Formula & System & Method & Remark & Energy barrier for polarization reversal [meV per 4-atom cell] \\
\hline
an SnS-type monolayer of SnTe & at -1% biaxial strain, uniform polarization reversal at fixed lattice & r2SCAN+rVV10 & not checked against measurements & 5.53 \\
SnS-structured monolayer GeS & at -2% strain along the zigzag axis with the other axis held, uniform polarization reversal at fixed lattice & HSE06 on r2SCAN+rVV10 geometries & not checked against measurements; not at this method's own saddle & 594.04 \\
SnS-structured monolayer GeSe & at +2% strain along the armchair axis with the other axis held, uniform polarization reversal at fixed lattice & r2SCAN+rVV10 & not checked against measurements; the gap closes away from the polar form, so it's sensitive to the k-mesh & 457.26 \\
SnS-structured monolayer SnSe & uniform polarization reversal at fixed lattice & r²SCAN & not checked against measurements & 114.68 \\
ML SnS (SnS structure) & at +2% strain along the armchair axis with the other axis held, uniform polarization reversal at fixed lattice & PBEsol & not checked against measurements & 11.45 \\